crystal & symmetry & case & functional & remark & result \\
\hline
quartz (SiO$_{2}$) & P3$_{2}$21 & complex formed by C replacing O and Sn replacing Si (CO–SnSi), in its lowest form at each charge & HSE06 & not checked against measurements & relaxation volume (charge -1, Fermi level at the valence band top) 24.9 Å³; relaxation volume (charge -1, Fermi level at the conduction band bottom) 8.1 Å³ \\
zircon-type HfSiO$_{4}$ & - & complex formed by Al replacing Si and B replacing Si (AlSi–BSi), in its lowest form at each charge & r²SCAN & the pair may not be bound; not checked against measurements & relaxation volume (charge -2, Fermi level at the valence band top) -0.6 Å³; relaxation volume (charge -2, Fermi level at the conduction band bottom) -8.6 Å³; slope of the formation energy with tensile biaxial strain in the (001) plane (charge -2, Fermi level at the valence band top) 42 meV/%; slope of the formation energy with tensile strain under uniaxial stress along [100] (charge -2, Fermi level at the valence band top, minimum over orientations) 19 meV/%; slope of the formation energy with tensile strain under uniaxial stress along [100] (charge -2, Fermi level at the valence band top, maximum over orientations) 21 meV/% \\
alpha-Al$_{2}$O$_{3}$ & R$\bar{3}$c & complex formed by Hf replacing Al and a missing Al atom (HfAl–VAl), in its lowest form at each charge & r²SCAN & not checked against measurements & relaxation volume (charge 0) 12.2 Å³ \\
monoclinic HfO2 & P21/c & In on Hf's site next to Ti on Hf's site, in its lowest form at each charge & DD-r2SCAN & the pair may not be bound; not checked against measurements & relaxation volume (charge -2, Fermi level at the valence band top) 4.3 Å³; relaxation volume (charge -2, Fermi level at the conduction band bottom) 1.8 Å³ \\
ordered Hf$_{0.5}$Zr$_{0.5}$O$_{2}$ & Pc & complex formed by N replacing O and Ta replacing Hf (NO–TaHf), an ordered alloy, in its lowest form at each charge & HSE06 & not checked against measurements & relaxation volume (charge -1, Fermi level at the valence band top) 1.0 Å³; relaxation volume (charge -1, Fermi level at the conduction band bottom) -0.7 Å³ \\
rhombohedral AlLaO$_{3}$ & R$\bar{3}$c & Ca replacing La (CaLa), in its lowest form at each charge & DD-r2SCAN & rough, as the host's stress is far from linear; not checked against measurements & relaxation volume (charge -1, Fermi level at the valence band top) -2.0 Å³; relaxation volume (charge -1, Fermi level at the conduction band bottom) -0.7 Å³; slope of the formation energy with tensile biaxial strain in the (001) plane (charge -1, Fermi level at the valence band top) 46 meV/%; slope of the formation energy with tensile strain under uniaxial stress along [100] (charge -1, Fermi level at the valence band top) 11 meV/% \\
rutile GeO2 & P42/mnm & Tc on Ge's site, in its lowest form at each charge & r²SCAN & not checked against measurements & relaxation volume (charge +2, Fermi level at the valence band top) 5.4 Å³; relaxation volume (charge +2, Fermi level at the conduction band bottom) 21.9 Å³ \\
cubic boron monoarsenide & - & Cu at the B position, in its lowest form at each charge & r²SCAN & the spin is unsure; not checked against measurements & relaxation volume (charge 0) 11.3 Å³; slope of the formation energy with tensile biaxial strain in the (001) plane (charge 0, minimum over orientations) -191 meV/%; slope of the formation energy with tensile biaxial strain in the (001) plane (charge 0, maximum over orientations) -133 meV/%; slope of the formation energy with tensile strain under uniaxial stress along [110] (charge 0, minimum over orientations) -139 meV/%; slope of the formation energy with tensile strain under uniaxial stress along [110] (charge 0, maximum over orientations) -48 meV/% \\
zinc-blende ZnS & F-43m & interstitial He, in the lowest form on its migration path & HSE06 & not checked against measurements & relaxation volume (charge 0) 4.5 Å³ \\
GaAs & - & complex formed by Cu replacing Ga and N replacing As (CuGa–NAs), in its lowest form at each charge & DD-r2SCAN & the spin is unsure & relaxation volume (charge 0) -33.4 Å³; slope of the formation energy with tensile biaxial strain in the (001) plane (charge 0) 179 meV/%; slope of the formation energy with tensile strain under uniaxial stress along [110] (charge 0, minimum over orientations) 58 meV/%; slope of the formation energy with tensile strain under uniaxial stress along [110] (charge 0, maximum over orientations) 118 meV/% \\
β-Ga$_{2}$O$_{3}$ & - & complex formed by Be replacing Ga and a H interstitial defect ($\mathrm{Be_{Ga}}$–$\mathrm{H_{i}}$), in its lowest form at each charge & HSE06 & not checked against measurements & relaxation volume (charge 0) -6.2 Å³; slope of the formation energy with tensile biaxial strain in the (001) plane (charge 0) 115 meV/%; slope of the formation energy with tensile strain under uniaxial stress along [100] (charge 0) 3 meV/% \\
diamond cubic Si & Fd-3m & Au on Si's site next to Sn on Si's site, in its lowest form at each charge & HSE06 & the spin is unsure & relaxation volume (charge +1, Fermi level at the valence band top) 13.6 Å³; relaxation volume (charge +1, Fermi level at the conduction band bottom) 10.8 Å³; slope of the formation energy with tensile biaxial strain in the (001) plane (charge +1, Fermi level at the valence band top, minimum over orientations) -166 meV/%; slope of the formation energy with tensile biaxial strain in the (001) plane (charge +1, Fermi level at the valence band top, maximum over orientations) 16 meV/%; slope of the formation energy with tensile strain under uniaxial stress along [110] (charge +1, Fermi level at the valence band top, minimum over orientations) -130 meV/%; slope of the formation energy with tensile strain under uniaxial stress along [110] (charge +1, Fermi level at the valence band top, maximum over orientations) 20 meV/% \\
tetragonal VAl$_{3}$ & I4/mmm & complex formed by a N interstitial defect and a missing Al atom ($\mathrm{N_{i}}$–$\mathrm{Va_{Al}}$), vacancy on the 2b Al site, D022 structure & r²SCAN & - & relaxation volume (256-site supercell) 0.5 Å³; distance from the defect atom to the nearest V atom 1.90 Å; distance from the N defect atom to the center of the vacant site 1.88 Å \\
InP & - & Pd replacing In (PdIn), in its lowest form at each charge & DD-r2SCAN & the spin is unsure & relaxation volume (charge -1, Fermi level at the valence band top) -12.6 Å³; relaxation volume (charge -1, Fermi level at the conduction band bottom) -26.6 Å³; slope of the formation energy with tensile biaxial strain in the (001) plane (charge -1, Fermi level at the valence band top, minimum over orientations) 13 meV/%; slope of the formation energy with tensile biaxial strain in the (001) plane (charge -1, Fermi level at the valence band top, maximum over orientations) 70 meV/%; slope of the formation energy with tensile strain under uniaxial stress along [110] (charge -1, Fermi level at the valence band top, minimum over orientations) -29 meV/%; slope of the formation energy with tensile strain under uniaxial stress along [110] (charge -1, Fermi level at the valence band top, maximum over orientations) 41 meV/% \\
cubic Ta & Im$\bar{3}$m & Re–vacancy pair (ReTa–VTa), in the lowest form on its migration path & RPBE & the same calculation in PBEsol missed its lab check & relaxation volume -12.5 Å³ \\
4H-SiC & - & complex formed by Be replacing Si and Ga replacing Si (BeSi–GaSi), in its lowest form at each charge & r²SCAN & the pair may not be bound; not checked against measurements & relaxation volume (charge -2, Fermi level at the valence band top) 3.8 Å³; relaxation volume (charge -2, Fermi level at the conduction band bottom) 3.1 Å³; slope of the formation energy with tensile biaxial strain in the (001) plane (charge -2, Fermi level at the valence band top) 0 meV/%; slope of the formation energy with tensile strain under uniaxial stress along [100] (charge -2, Fermi level at the valence band top, minimum over orientations) -34 meV/%; slope of the formation energy with tensile strain under uniaxial stress along [100] (charge -2, Fermi level at the valence band top, maximum over orientations) 50 meV/% \\
cubic Al$_{2}$Pt & Fm$\bar{3}$m & N at a vacancy of Pt near Pt on Al's site & r²SCAN & - & relaxation volume (192-site supercell) -9.8 Å³; distance from the defect atom to the nearest Al atom 1.93 Å; Bader charge of the N defect atom -2.43 e \\
GaN & - & complex formed by In replacing Ga and a Be interstitial defect ($\mathrm{In_{Ga}}$–$\mathrm{Be_{i}}$), in its lowest form at each charge & r²SCAN & not checked against measurements & relaxation volume (charge +2, Fermi level at the valence band top) 14.8 Å³; relaxation volume (charge +2, Fermi level at the conduction band bottom) 26.3 Å³; slope of the formation energy with tensile biaxial strain in the (001) plane (charge +2, Fermi level at the valence band top) -290 meV/%; slope of the formation energy with tensile strain under uniaxial stress along [100] (charge +2, Fermi level at the valence band top, minimum over orientations) -103 meV/%; slope of the formation energy with tensile strain under uniaxial stress along [100] (charge +2, Fermi level at the valence band top, maximum over orientations) -87 meV/% \\
baddeleyite (ZrO$_{2}$) & - & complex formed by Ta replacing Zr and a H interstitial defect ($\mathrm{Ta_{Zr}}$–$\mathrm{H_{i}}$), in its lowest form at each charge & DD-r2SCAN & the pair may not be bound; not checked against measurements & relaxation volume (charge +2, Fermi level at the valence band top) -5.5 Å³; relaxation volume (charge +2, Fermi level at the conduction band bottom) -4.9 Å³; slope of the formation energy with tensile biaxial strain in the (001) plane (charge +2, Fermi level at the valence band top) 70 meV/%; slope of the formation energy with tensile strain under uniaxial stress along [100] (charge +2, Fermi level at the valence band top) 96 meV/% \\
AlN & - & complex formed by C replacing N and S replacing N (CN–SN), in its lowest form at each charge & HSE06 & not checked against measurements & relaxation volume (charge +1, Fermi level at the valence band top) 15.5 Å³; relaxation volume (charge +1, Fermi level at the conduction band bottom) 22.5 Å³; slope of the formation energy with tensile biaxial strain in the (001) plane (charge +1, Fermi level at the valence band top) -262 meV/%; slope of the formation energy with tensile strain under uniaxial stress along [100] (charge +1, Fermi level at the valence band top, minimum over orientations) -100 meV/%; slope of the formation energy with tensile strain under uniaxial stress along [100] (charge +1, Fermi level at the valence band top, maximum over orientations) -89 meV/% \\
ZnO & - & S interstitial defect ($\mathrm{S_{i}}$), in the lowest form on its migration path & r²SCAN & a rival form or path lies close; not checked against measurements & relaxation volume (charge 0) 17.5 Å³ \\
fluorite CaF$_{2}$ & - & complex formed by Mg replacing Ca and a missing Ca atom (MgCa–VCa), in the lowest form on its migration path & r²SCAN & an unsure charge correction; not checked against measurements & relaxation volume (charge -2, Fermi level at the valence band top) 8.8 Å³; relaxation volume (charge -2, Fermi level at the conduction band bottom) -12.8 Å³ \\
cubic AlIr & Pm$\bar{3}$m & Ar bound to the Al vacancy, Ar next to 8 Ir and 6 Al & r²SCAN & the real crystal is probably full of vacancies, unlike this ideal one; rough, from a coarse k-mesh & relaxation volume 9.6 Å³ \\
CuAu-type In$_{0.5}$Ga$_{0.5}$As & - & Au replacing Ga (AuGa), an ordered alloy, in its lowest form at each charge & DD-r2SCAN & not checked against measurements & relaxation volume (charge -1, Fermi level at the valence band top) 3.8 Å³; relaxation volume (charge -1, Fermi level at the conduction band bottom) -12.1 Å³; slope of the formation energy with tensile biaxial strain in the (001) plane (charge -1, Fermi level at the valence band top) -54 meV/%; slope of the formation energy with tensile strain under uniaxial stress along [100] of the tetragonal cell (charge -1, Fermi level at the valence band top) -26 meV/% \\